Computed values

CdHfO3 (R-3), (10-10) plane strained biaxially by +0.8% by HSE06 → theoretical E_gap 4.49 eV
W3Te (Pm-3n), lattice parameters set to Nb3Te values by r²SCAN+SOC → DOS within ~0.2 eV of E_F 0.647 states/eV per atom